willemite-II Si3N4 was studied in PBEsol (remark: doubtful: it includes the strain energy of another functional's geometry), where its relative energy vs. the P31c polymorph equals 83.89 meV atom⁻¹.